Simulation summary

## a shorted capacitor of wurtzite Al0.67Sc0.33N (0001) between Ti-ended TiN(111) electrodes, 8 cation planes thick, ordered alloy with zigzag chains of the rarer cation, rock-salt TiN strained to fit the film, abrupt single-domain model, with 1/3 N removed and 1/3 O added for each outermost cation at its top interface, polarized toward the top interface
TASK on r2SCAN+rVV10 geometries results
remark: not checked against measurements; the electrode is strained by up to 5.6%
out-of-plane electric field in the film (negative when opposite to the polarization): 0.8 MV/cm